First-principles data

B3LYP gives a substitutional magnesium impurity at the indium site (Mg_In) in indium gallium zinc oxide [Cmcm] (1 in 4) (remark: doubtful) a net spin moment of the cell of 1 μB. TM predicts that a neutral selenium-site vacancy (V_Se) in TaSnS₂Se₂ [P-3m1] (24-atom cell, from the pure elements) (remark: doubtful: it includes the strain energy of another functional's geometry) has a formation energy of 2.70 eV. DFT (LDA) gives the (001) surface of TiCuB [Cmcm] (6.0 Å film) a theoretical band gap of 0.00 eV. hybrid DFT (HSE06) predicts that As substituting for O (3-fold site) in HfNb3O6 [R-3] (1 in 24) has a lattice constant a of 8.203 Å, a lattice constant c of 14.59 Å, a mean distance from the doped site to its 3 nearest neighbours of 2.511 Å and a change in volume per atom of 2.258 %. DFT (r2SCAN) predicts that Pt₇ZnCu [P312] has a formation energy of -0.22 eV per atom. DFT (r2SCAN) gives Nb substituting for Hf in HfZr3N2 [Cmmm] (1 in 4) a substitution energy of 0.57 eV. DFT-PBEsol gives a substitutional nitrogen impurity at the oxygen site (N_O) in Ba₂NiOsO₆ [Fm-3m] (1 in 24) a substitution energy of 2.74 eV. rVV10 predicts that a sheet of SnSe [P21/m] (2 layers) (remark: doubtful: the cells may differ in a second way, such as a distortion that only some of them made, so their differences needn't come from the stated change) has a cleavage energy of 0.48 J/m².